Calculations on triclinic Ge7Si4Sn [No. 1] (+1.6% biaxial strain parallel to (001)) with DFT (r2SCAN) (remark: without LO-TO splitting) yield an ω_max(Γ) of 456 cm⁻¹.

With PET-OMat-S (machine-learned potential), we obtain for tetragonal AgAlCaLa [No. 99] (remark: without LO-TO splitting) an ω_max(Γ) of 201 cm⁻¹.